Calculated properties

Nb₃MoRu intermetallic (space group Cmcm, no. 63) was studied in PBEsol, where its elastic Debye temperature equals 418.9 K.

Mg₂HgZnS₄ (magnesium mercury zinc sulfide) (space group I4̄2m, no. 121) was studied in WC, where its elastic Debye temperature equals 258.8 K.

Ti₂Au₂AlTl intermetallic (space group P4̄m2, no. 115) was studied in PBEsol, where its elastic Debye temperature equals 265.2 K.

Sc₆Ru₅Ag intermetallic (space group Immm, no. 71) was studied in PBEsol, where its elastic Debye temperature equals 371.2 K.

Within SevenNet-0 (machine-learned potential), Sr3PbO4 (space group Pm-3m) is found to have an elastic Debye temperature of 314.9 K.

SnSi₄Ge₄C (space group Cm, no. 8) was studied in r2SCAN, where its elastic Debye temperature equals 450.3 K.

Within SevenNet-l3i5 (machine-learned potential), La₃CeCo₂Ni₂N₂ (space group Fmmm, no. 69) is found to have an elastic Debye temperature of 247.0 K.

MgTi₂Mo intermetallic (space group P4/mmm, no. 123) was studied in optPBE-vdW, where its elastic Debye temperature equals 312.2 K.

Within MACE-MPA-0+D3(BJ) (machine-learned potential), K₂LiAgTiS₄ (space group P1, no. 1) is found to have an elastic Debye temperature of 233.9 K.

HfSnZnN (hafnium tin zinc nitride) (space group Cmcm, no. 63) was studied in r2SCAN, where its elastic Debye temperature equals 189.3 K.

Within MACE-MPA-0 (machine-learned potential), Sr6Si2SO (space group C2/m) is found to have an elastic Debye temperature of 226.1 K.

Co₂ZrGe₂ (cobalt zirconium germanide) (space group Fmmm, no. 69) was studied in r2SCAN, where its elastic Debye temperature equals 456.7 K.

Within PBEsol, NbAu2 (space group Cmmm) is found to have an elastic Debye temperature of 286.4 K.

Cs₃Tl₂GaO₆ (cesium thallium gallium oxide) (space group C2/m, no. 12) was studied in PBEsol, where its elastic Debye temperature equals 256.5 K.

Mg₃PdAl intermetallic (space group Pmmn, no. 59) was studied in PET-MAD-S 1.6 (machine-learned potential), where its elastic Debye temperature equals 348.1 K.

Mg₃La₂Pd₂ intermetallic (space group C2/m, no. 12) was studied in PBEsol, where its elastic Debye temperature equals 241.8 K.

BaSrTiSnO₆ (space group F4̄3m, no. 216) was studied in WC, where its elastic Debye temperature equals 578.8 K.

Ti₃Nb₂Ru₅ intermetallic (space group P2/m, no. 10) was studied in PBEsol, where its elastic Debye temperature equals 413.2 K.

Within r2SCAN, CaLa₃Pt₂ intermetallic (space group Pmc2₁, no. 26) is found to have an elastic Debye temperature of 151.1 K.

Within MACE-MPA-0 (machine-learned potential), CaPbSn2Te3S (space group C2/m) is found to have an elastic Debye temperature of 200.7 K.

In3Al2PN3As (space group Pm) was studied in PET-OMAD-S (machine-learned potential), where its elastic Debye temperature equals 333.8 K.

NaLi₂TeF (space group P4/mmm, no. 123) was studied in WC, where its elastic Debye temperature equals 366.0 K.

B₃AlNAs₃ (space group Amm2, no. 38) was studied in MACE-MPA-0 (machine-learned potential), where its elastic Debye temperature equals 505.2 K.

Ca₂Ni₂Zn intermetallic (space group Immm, no. 71) was studied in PBEsol, where its elastic Debye temperature equals 324.0 K.

Within PBEsol, CdIn2SnAsP3 (space group Cm) is found to have an elastic Debye temperature of 272.8 K.

MgLaAu₂Zn₂ intermetallic (space group C2/m, no. 12) was studied in PBEsol, where its elastic Debye temperature equals 171.1 K.

HfV8MoW2 (space group P3m1) was studied in PET-OMat-S (machine-learned potential), where its elastic Debye temperature equals 351.6 K.

Mg₅Rh₄Ga₂ intermetallic (space group P1̄, no. 2) was studied in PBEsol, where its elastic Debye temperature equals 344.2 K.

ZrPt₄Hg₂Au₂ intermetallic (space group Imm2, no. 44) was studied in MACE-MPA-0 (machine-learned potential), where its elastic Debye temperature equals 179.6 K.

Within PBEsol, La₈PdSn₂ intermetallic (space group C2/m, no. 12) is found to have an elastic Debye temperature of 145.0 K.

Within PBEsol, Cu₂InSe₂S (space group Cc, no. 9) is found to have an elastic Debye temperature of 234.3 K.

BeZnSiGeAs₄ (space group I4̄, no. 82) was studied in r2SCAN, where its elastic Debye temperature equals 399.7 K.